{"compound": "orthorhombic BrI", "space_group": "No. 63", "system": "-3% biaxial strain in the (001) plane, other dimensions held", "method": "HSE06+D3", "nearest-neighbor distance averaged over all atoms [Å]": 2.710, "shortest bond length from Br to its first coordination sphere [Å]": 2.710, "longest Br–neighbour distance in the first coordination sphere [Å]": 2.710}
{"compound": "tetragonal lithium iron oxide LiFeO₂", "space_group": "No. 141", "system": "spins 90° spiral", "method": "PBEsol", "nearest-neighbor distance averaged over all atoms [Å]": 1.947}
{"compound": "LuNiAl2", "space_group": "Cmcm", "system": "on the lattice of LuNiIn2", "method": "r2SCAN", "nearest-neighbor distance averaged over all atoms [Å]": 2.624, "avg. NN distance at the Al site (12 neighbors) [Å]": 3.034}
{"compound": "monoclinic TiZr₂S₅Se", "space_group": "No. 8", "system": "-2.25% biaxial strain in the (001) plane, other dimensions held", "method": "r2SCAN+D3(BJ)", "nearest-neighbor distance averaged over all atoms [Å]": 2.490, "shortest bond length from S to its first coordination sphere [Å]": 2.417, "longest S–neighbour distance in the first coordination sphere [Å]": 2.565}
{"compound": "orthorhombic zinc tin lead arsenide Zn₂SnPbAs₄", "space_group": "No. 40", "system": "on the lattice of Zn2SnGeAs4", "method": "r2SCAN", "nearest-neighbor distance averaged over all atoms [Å]": 2.449, "avg. NN distance at the Pb site (4 neighbors) [Å]": 2.658}
{"compound": "rhombohedral scandium nickel gallium oxide Sc₂NiGaO₆", "space_group": "No. 146", "system": "on the lattice of Sc2NiAlO6", "method": "r2SCAN", "nearest-neighbor distance averaged over all atoms [Å]": 1.945, "avg. NN distance at the Ga site (6 neighbors) [Å]": 1.972}
{"compound": "4H-Ge", "space_group": "P63/mmc", "system": "+1.5% shear strain between [0001] and [11-20]", "method": "r2SCAN", "nearest-neighbor distance averaged over all atoms [Å]": 2.449, "shortest bond length from Ge to its first coordination sphere [Å]": 2.449, "longest Ge–neighbour distance in the first coordination sphere [Å]": 2.474}
{"compound": "orthorhombic manganese aluminum germanide MnAl₂Ge", "space_group": "No. 63", "system": "+3% biaxial strain in the (010) plane, other dimensions held", "method": "PBEsol", "nearest-neighbor distance averaged over all atoms [Å]": 2.528, "shortest bond length from Al to its first coordination sphere [Å]": 2.648, "longest Al–neighbour distance in the first coordination sphere [Å]": 3.031}
{"compound": "rhombohedral rubidium barium chloride RbBaCl₃", "space_group": "No. 148", "system": "on the lattice of RbPbCl3", "method": "HSE06", "nearest-neighbor distance averaged over all atoms [Å]": 3.025, "avg. NN distance at the Ba site (6 neighbors) [Å]": 3.022}
{"compound": "rhombohedral palladium platinum silicide PdPt₂Si₄", "space_group": "No. 166", "system": "-2.4% biaxial strain in the (0001) plane, other dimensions held", "method": "r2SCAN", "nearest-neighbor distance averaged over all atoms [Å]": 2.443, "shortest bond length from Si to its first coordination sphere [Å]": 2.373, "longest Si–neighbour distance in the first coordination sphere [Å]": 2.627}
{"compound": "tetragonal intermetallic YAu₂Ga₂", "space_group": "No. 129", "system": "on the lattice of YCu2Ga2", "method": "PBEsol", "nearest-neighbor distance averaged over all atoms [Å]": 2.513, "mean first-shell distance at the Au site [Å]": 2.421}
{"compound": "orthorhombic CuOBr", "space_group": "No. 33", "system": "on the lattice of CuOCl", "method": "r2SCAN+D3(BJ)", "nearest-neighbor distance averaged over all atoms [Å]": 2.000, "mean first-shell distance at the Br site [Å]": 2.357}
{"compound": "paratellurite (TeO₂)", "system": "+3% biaxial strain in the (001) plane", "method": "HSE06", "remark": "doubtful: two programs disagree under PBEsol", "nearest-neighbor distance averaged over all atoms [Å]": 1.865, "shortest bond length from O to its first coordination sphere [Å]": 1.865}
{"compound": "hexagonal titanium indium carbide TiIn₃C₃", "space_group": "No. 194", "system": "on the lattice of ScIn3C3", "method": "PBEsol", "nearest-neighbor distance averaged over all atoms [Å]": 2.267, "avg. NN distance at the Ti site (6 neighbors) [Å]": 2.420}
{"compound": "AgFe2SbTe4", "space_group": "Aem2", "system": "+2.4% biaxial strain in the (001) plane, other dimensions held", "method": "PBEsol", "nearest-neighbor distance averaged over all atoms [Å]": 2.612, "shortest bond length from Fe to its first coordination sphere [Å]": 2.537, "longest Fe–neighbour distance in the first coordination sphere [Å]": 2.600}
{"compound": "trigonal molybdenum manganese tin carbide Mo₃MnSn₂C₂", "space_group": "No. 156", "system": "on the lattice of Mo3MnGa2C2", "method": "r2SCAN", "nearest-neighbor distance averaged over all atoms [Å]": 2.218, "mean first-shell distance at the Sn site [Å]": 2.956}
{"compound": "monoclinic intermetallic Hf₂CoAl₄", "space_group": "No. 8", "system": "on the lattice of Ti2CoAl4", "method": "r2SCAN", "nearest-neighbor distance averaged over all atoms [Å]": 2.542}
{"compound": "rhombohedral potassium technetium chloride KTcCl₆", "space_group": "No. 166", "system": "+2.25% shear strain between [1-100] and [11-20]", "method": "r2SCAN", "nearest-neighbor distance averaged over all atoms [Å]": 2.441, "shortest bond length from Cl to its first coordination sphere [Å]": 2.305, "longest Cl–neighbour distance in the first coordination sphere [Å]": 2.305}
{"compound": "hexagonal intermetallic ScNiGa", "space_group": "No. 189", "system": "+3% uniaxial strain along [1-100], other dimensions held", "method": "r2SCAN", "nearest-neighbor distance averaged over all atoms [Å]": 2.574, "shortest bond length from Ga to its first coordination sphere [Å]": 2.465, "longest Ga–neighbour distance in the first coordination sphere [Å]": 3.133}
{"compound": "orthorhombic sodium cobalt selenide Na₂CoSe₂", "space_group": "No. 72", "system": "spins 120° spiral", "method": "PBEsol", "nearest-neighbor distance averaged over all atoms [Å]": 2.594}
{"compound": "cubic intermetallic TiPtPb", "space_group": "No. 216", "system": "on the lattice of HfPtPb", "method": "HSE06", "nearest-neighbor distance averaged over all atoms [Å]": 2.774, "avg. NN distance at the Ti site (4 neighbors) [Å]": 2.774}
{"compound": "rhombohedral potassium yttrium indium chloride KYIn₂Cl₆", "space_group": "No. 146", "system": "+4.5% shear strain between [1-100] and [0001]", "method": "HSE06", "nearest-neighbor distance averaged over all atoms [Å]": 2.783, "shortest bond length from Cl to its first coordination sphere [Å]": 2.621, "longest Cl–neighbour distance in the first coordination sphere [Å]": 2.674}
{"compound": "Ti2MnNi2CoAl2", "space_group": "P-4m2", "system": "on the lattice of Ti2MnRh2CoAl2", "method": "PBEsol", "nearest-neighbor distance averaged over all atoms [Å]": 2.561, "avg. NN distance at the Ni site (8 neighbors) [Å]": 2.561}
{"compound": "tetragonal intermetallic Ta₂Ir₂Al", "space_group": "No. 127", "system": "on the lattice of Ta2Co2Al", "method": "r2SCAN", "nearest-neighbor distance averaged over all atoms [Å]": 2.479, "avg. NN distance at the Ir site (9 neighbors) [Å]": 2.568}
{"compound": "hexagonal intermetallic Ti₂CuAl₃", "space_group": "No. 194", "system": "+2.4% shear strain between [11-20] and [0001]", "method": "PBEsol", "nearest-neighbor distance averaged over all atoms [Å]": 2.570, "shortest bond length from Ti to its first coordination sphere [Å]": 2.798, "longest Ti–neighbour distance in the first coordination sphere [Å]": 3.198}
{"compound": "KTaO3", "space_group": "Pm-3m", "system": "+1% biaxial strain in the (110) plane, other dimensions held", "method": "HSE06", "nearest-neighbor distance averaged over all atoms [Å]": 2.169, "shortest bond length from Ta to its first coordination sphere [Å]": 2.004, "longest Ta–neighbour distance in the first coordination sphere [Å]": 2.014}
{"compound": "orthorhombic copper zinc tin sulfide Cu₂ZnSnS₄", "space_group": "No. 40", "system": "+2.4% uniaxial strain along [100], other dimensions held", "method": "r2SCAN", "nearest-neighbor distance averaged over all atoms [Å]": 2.318, "shortest bond length from S to its first coordination sphere [Å]": 2.247, "longest S–neighbour distance in the first coordination sphere [Å]": 2.536}
{"compound": "trigonal titanium ruthenium bromide TiRuBr₆", "space_group": "No. 162", "system": "+1% biaxial strain in the (0001) plane, other dimensions held", "method": "r2SCAN+rVV10", "nearest-neighbor distance averaged over all atoms [Å]": 2.518, "shortest bond length from Ru to its first coordination sphere [Å]": 2.518, "longest Ru–neighbour distance in the first coordination sphere [Å]": 2.518}
{"compound": "monoclinic lithium vanadium bromide LiVBr₄", "space_group": "No. 10", "system": "spins up-up-down", "method": "rVV10", "nearest-neighbor distance averaged over all atoms [Å]": 2.583}
{"compound": "rhombohedral indium aluminum antimonide InAlSb₂", "space_group": "No. 160", "system": "+2% biaxial strain in the (0001) plane, other dimensions held", "method": "r2SCAN", "nearest-neighbor distance averaged over all atoms [Å]": 2.745, "shortest bond length from Al to its first coordination sphere [Å]": 2.688, "longest Al–neighbour distance in the first coordination sphere [Å]": 2.772}
{"compound": "Na2AlH5", "space_group": "P4/mmm", "system": "+3.6% biaxial strain in the (110) plane, other dimensions held", "method": "HSE06", "nearest-neighbor distance averaged over all atoms [Å]": 1.952, "shortest bond length from H to its first coordination sphere [Å]": 1.729, "longest H–neighbour distance in the first coordination sphere [Å]": 1.758}
{"compound": "cubic tin phosphide Sn₃P₄", "space_group": "No. 215", "system": "+1.6% biaxial strain in the (111) plane, other dimensions held", "method": "HSE06", "nearest-neighbor distance averaged over all atoms [Å]": 2.544, "shortest bond length from Sn to its first coordination sphere [Å]": 2.541, "longest Sn–neighbour distance in the first coordination sphere [Å]": 2.558}